r²SCAN+rVV10 predicts that a parallel bilayer of MoS2 sliding from AbA BcB to AbA CaC stacking (under a vertical pressure of 8 GPa, sites lettered from the bottom, anions in capitals) (remark: this method missed its lab check) has a width of a shear stacking boundary according to the Frenkel-Kontorova model of 2.11 nm.
DFT (LDA) gives a parallel bilayer of InSe sliding from AbbA BccB to AbbA CaaC stacking (under a vertical pressure of 2 GPa, sites lettered from the bottom, anions in capitals) (remark: the same calculation in r2SCAN+rVV10 missed its lab check) a width of a shear stacking boundary according to the Frenkel-Kontorova model of 2.21 nm.
r²SCAN+rVV10 predicts that a parallel bilayer of WSe2 sliding from AbA BcB to AbA CaC stacking (under a vertical pressure of 1 GPa, sites lettered from the bottom, anions in capitals) (remark: this method missed its lab check) has a width of a shear stacking boundary according to the Frenkel-Kontorova model of 3.74 nm.
optB86b-vdW gives 2L-HfS₂ (antiparallel, AbC AcB → AbC BaC sliding) (in-plane lattice strained +2% along both axes, site letters run upward, cations lowercase and anions uppercase) (remark: the same calculation in r2SCAN+rVV10 missed its lab check; sensitive to the choice of valence shells) a width of a shear stacking boundary according to the Frenkel-Kontorova model of 4.67 nm.